Simulation summary

According to optB88-vdW, Ti4Nb4Mo4CoCu3 (P-43m) has a density of states within about 0.4 eV of the Fermi level of 0.910 states/eV per atom. At the DFT (LDA) level, a neutral hydrogen interstitial (H$_\text{i}$) in Cd$_{6}$SSe$_{4}$Te (Cm) (36-atom supercell, referenced to the pure elements) (remark: doubtful: it includes the strain energy of another functional's geometry) shows a formation energy of 0.93 eV.